DFT results

compound; symmetry; system; functional; remark; result
bixbyite In2O3; -; P at the O position, at the chemical-potential limit giving the lowest formation energy, Δμ(P) = -1.35 eV, Δμ(O) = -3.07 eV (elemental references); r²SCAN with HSE06 band edges; "an unsure finite-size correction; not checked against measurements"; "formation energy at the VBM for charge state +5 -6.90 eV; formation energy at the VBM for charge state +4 -4.89 eV; formation energy at the VBM for charge state +3 -3.17 eV"
α-cristobalite SiO2(101) slab with single (Q3) silanols at a coverage of 4.9 nm⁻²; -; "O atom (in C6H20HfLaN3O2; bonded to 2 H and La; donating an H bond to O) of the adsorbed product of the step La-O-H* + Hf(NMe2)4 → La-O-Hf(NMe2)3* + HNMe2 (earlier: LaCp3 binds at O-H and loses Cp as CpH, then H2O replaces the grafted group's Cp with OH, releasing CpH (twice)), coverage 0.61 × 10¹⁴ cm⁻²"; r²SCAN+rVV10; the product may have lower forms; "smallest bond length d(O–H) 0.96 angstrom; distance from O to its farthest bonded H neighbor 0.99 angstrom; r(O-La) 2.65 angstrom; hydrogen-bond distance from the donated H to the O acceptor 1.72 angstrom; height z (z = 0 at the top heavy atom of the adsorbate-free surface) 2.2 angstrom"
H/Ge(100)-(2×1) at one H per dimer atom; -; butanethiol adsorbed, at a gas pressure of 10 Pa, in a 1.28 nm² simulation cell; transition-state theory on ωB97M-V//r²SCAN+rVV10; not checked against measurements; log10(equilibrium coverage) of the molecularly adsorbed species at 250 °C, as a fraction of sites and with reactions neglected -8.5
bare amorphous InGaZnO4; -; "etch step *Zn + *OH + HF(g) → *Zn-F + H2O(g) (HF turning OH into H2O, with its F going to Zn; once the site has reacted with 1 HF), 1.16 nm² cell"; HSE06-D3(BJ)//r²SCAN+rVV10; "not checked against measurements; a barrierless path may exist; one patch of a glass that a learned potential made; the saddle may be that of another motion"; "Ea from an intermediate 0.27 eV; energy of the TS referenced to the separated reactants 0.04 eV"
diamond cubic Si; Fd-3m, no. 227; complex formed by an Al substitutional and a N substitutional, lowest formation energy configuration for each q; HSE06; -; "ε(0/-1) − E_VBM at ΔV/V = +1.5% (hydrostatic) 1.010 eV; ε(0/-1) − E_VBM at +2% (001) biaxial strain, lowest-energy orientation 0.744 eV; CTL (0/-1) from the valence band edge at -1% strain, [110] uniaxial loading, most favourable orientation 0.983 eV; CTL (0/-1) from the valence band edge at +1% strain, [110] uniaxial loading, most favourable orientation 0.954 eV"
pair of neutral Al and Sr atoms in vacuum; -; most stable electronic state found within the spin-unrestricted approach; scalar-relativistic Hartree-Fock; unlike r2SCAN's; "number of unpaired electrons (nα − nβ) at r = 0.25 Å 3; number of unpaired electrons (nα − nβ) at r = 0.6 Å 5; number of unpaired electrons (nα − nβ) at r = 0.7 Å 5; number of unpaired electrons (nα − nβ) at r = 0.8 Å 5; number of unpaired electrons (nα − nβ) at r = 0.9 Å 5; number of unpaired electrons (nα − nβ) at r = 1.2 Å 3"
amorphous Ni60Nb40 with one added Al atom; -; starting positions at the largest voids, after relaxation, mean over sites; r2SCAN; a learned potential made the glass; "QTAIM charge of Al at the equilibrium position 1.47 e; atomic volume of Al at its relaxed site from Bader analysis 7.4 Å3; Al magnetic moment at the energy minimum 0.0 Bohr magnetons; first-neighbour distance of the Al atom at its local energy minimum 2.33 angstrom"
A-type La2O3; -; complex formed by N at the O position and the La vacancy, charge +1, spin 1/2, on the O site with 4 La at a mean 2.39 Å, about C1 symmetry, nucleus: La with 7 O at 2.35 to 2.68 Å and 1 N at 3.24 Å, 3.24 Å from the atom with the most spin; r²SCAN on HSE06 geometries; the isotropic part lacks core polarization; "¹³⁹La Fermi contact hyperfine coupling -1.10 MHz; lanthanum-139 axial hyperfine parameter b (with A∥ = a + 2b) 1.23 MHz"
the reaction Ru(cymene)(tmm)(g) + 7 N2H4(g) → Ru(s) + 14 HCN(g) + 17 H2(g); -; cymene: p-cymene, tmm: trimethylenemethane; RPBE//rev-vdW-DF2; this method missed its lab check, putting depositions too far uphill; "ΔE_elec of reaction 14.33 eV; reaction free energy at 200 °C with each gas at 1 bar -5.70 eV; reaction free energy at 300 °C with each gas at 1 bar -8.91 eV; reaction free energy at 400 °C with each gas at 1 bar -12.16 eV"
amorphous HfSiO4; -; one He atom; transition-state theory on r²SCAN+rVV10; "not checked against measurements; a learned potential made the glass; uncertain by an order of magnitude or more; a real film may be far more permeable"; "dilute-gas permeability at 25 °C (log10 of the value in mol/(m s Pa), median of 5 cells) -21.7; dilute-gas permeability at 200 °C (log10 of the value in mol/(m s Pa), median of 5 cells) -18.6; dilute-gas permeability at 400 °C (log10 of the value in mol/(m s Pa), median of 5 cells) -17.0; dilute-gas permeability at 900 °C (log10 of the value in mol/(m s Pa), median of 5 cells) -15.3"
beta-Ga2O3; C2/m, no. 12; Mn diffusing interstitially, path: the lowest for long-range travel along one line, charge +3; PBEsol; "a rival form or path lies close; the supercell may bias an open shell's anisotropy; not checked against measurements"; "ΔP_min, lowest principal value of the transition-state elastic dipole tensor less the orientational average of the ground-state one (P > 0 for expansion) -4.1 eV; middle eigenvalue of ΔP = P_saddle − ⟨P_ground state⟩, with ⟨ ⟩ the average over orientations (positive for lattice expansion) -2.1 eV; maximum eigenvalue of the elastic dipole difference P_saddle − ⟨Pgs⟩, with ⟨ ⟩ the average over orientations (positive = expansive) 2.6 eV"
reaction ZrClBr(g) + e⁻ → ZrBr⁻(g) + Cl(g); -; -; CCSD(T)//ωB97X-D3(BJ); not checked against measurements; 0 K thermochemical threshold energy 4.09 eV
AsH3 + bare rutile SnO2(110) system; -; 0.78 intact molecules per nm²; r²SCAN+rVV10; at best metastable, as a reacted form is lower in r2SCAN+rVV10; "deformation energy of the substrate 0.20 eV; deformation energy of the adsorbate 0.17 eV; interaction energy (E_int) of the distorted fragments, adsorbate and surface -1.50 eV; non-local van der Waals contribution to the adsorption energy -0.23 eV; zero-point vibrational energy difference upon adsorption 0.08 eV; highest-frequency harmonic mode of the adsorbate 2311 cm⁻¹"
fcc Rh bicrystal with an asymmetric 52.2° Σ75 boundary (3 -4 0)∥(2 -11 10) and interstitial O at the boundary; -; number 2 of 164 candidate sites, most stable first, ranked by a machine-learned force field, solute areal density 0.92 nm⁻²; r2SCAN; "not checked against measurements; the solute changed the boundary's structure"; impurity segregation energy from the most stable site in the rhodium bulk (negative if the impurity is bound) -1.70 eV
gas-phase ion-pair formation e⁻ + SiH3(SiMe3) → SiH2(SiMe3)⁺ + H⁻ + e⁻; -; -; PBE0-D3(BJ)//ωB97X-D3(BJ); not checked against measurements; 0 K thermochemical threshold energy 10.11 eV
As_2O≡Ga• centre near the interface of Al2O3 on Ga-terminated GaAs(001); -; 0.8 Å into the GaAs from interface 1, the upper cation-terminated (001) face of GaAs against Al2O3, total charge 0, reaction: Ga-H + HF → Ga-F + H2; RPBE; "one path at one site in one model; not checked against measurements"; "ETS − [E(neutral passivated site) + E(HF, gas)] 1.46 eV; ΔE(∞), reactants and products each at infinite separation -1.08 eV"
bond scission of adsorbed CF3C(O)2CHC(O)CF2O that gives CF3C(O)2CHC(O)CFO* and F* on copper (111); -; -; RPBE//rev-vdW-DF2; not checked against measurements; reaction energy with each species adsorbed separately -0.72 eV
gaseous Ru(CO)3; -; name: tricarbonylruthenium; ωB97M-V without VV10//ωB97X-D3(BJ); -; μ 2.71 D
wurtzite GaN co-doped with Zn (12.5% of cation sites) and Ti (12.5% of cation sites); -; fully relaxed, single Ga36Zn6Ti6N48 SQS, single domain; r²SCAN+rVV10; not checked against measurements; "elastic constant C11 325 GPa; elastic constant C12 140 GPa; elastic constant C13 111 GPa; elastic constant C33 332 GPa; elastic constant C44 83 GPa"
amorphous Al2O3 film surface with an areal OH density of 7.2/nm²; -; "reaction [C5HF6O2]* + MoCl5 → Cl* + [C5HF6O2]MoCl4* at a full inhibitor layer of hexafluoroacetylacetone (enol) (bound by Hhfac + OH* → C5HO2F6* + H2O; 2.7 per nm²), at a gas pressure of 10 Pa, in a 1.11 nm² simulation cell"; transition-state theory on optB88-vdW//r²SCAN+rVV10; "not checked against measurements; from a constrained structure, not a true saddle; one patch of a glass that a learned potential made; the final products' energy is unknown; the slab has a lower form; with estimated vibrations"; "log10 of the site-normalised net rate (s⁻¹) at 250 °C, parallel reactions not considered -31.3; log10 of the site-normalised net rate (s⁻¹) at 400 °C, parallel reactions not considered -24.9; log10 of the site-normalised net rate (s⁻¹) at 550 °C, parallel reactions not considered -20.8"
abstraction reaction SnCl4 + CH3 → SnCl3 + CH3Cl in the gas phase; -; -; ωB97X-D3(BJ); -; "d(Sn-Cl) for the reacting bond of reactant 1 2.28 angstrom; Sn–Cl Mayer bond order in the first reactant (reacting bond) 1.04; q_Hirshfeld(Sn) in the first reactant 0.56 e"
the aqueous oxidation of the Si-Si bond of SiF-Si under the dimer of a nine-atom cage cut from Si(100) and capped with H (a cluster model of silicon) by HO2⁻; -; 3 further explicit waters, etchant at 1 mol/L, multistep oxidation; LC-ωPBE-D3(BJ)/SMD//B3LYP-D4; "this method missed its lab check; the change with temperature is unreliable"; decadic logarithm of the Eyring–Polanyi rate per bond in s⁻¹ at 80 °C with etchant at 1 mol dm⁻³ 7.2
substitutional Pt at the Ta site 4.0 Å below the Al-terminated Al3Ta(110) surface; -; -; BEEF-vdW on rescaled rev-vdW-DF2 geometries; the same calculation in rev-vdW-DF2 missed its lab check on pure metals; substitutional energy of Pt at the Ta site (μ_Pt and μ_Ta from the pure solids) -0.20 eV
isolated Mo adatom on Ta(110) whose top layer contains Ti at a fraction of 1/4; -; -; PBEsol; the added element's arrangement is assumed; "nearest-neighbor Ta distance at the lowest-energy site 2.45 angstrom; zad − z_top(clean) at the lowest-energy site 1.65 angstrom; net Bader charge at the lowest-energy adsorption site -0.54 e; magnitude of the adatom's Hirshfeld magnetic moment (spin only) at the lowest-energy site 0.00 Bohr magnetons"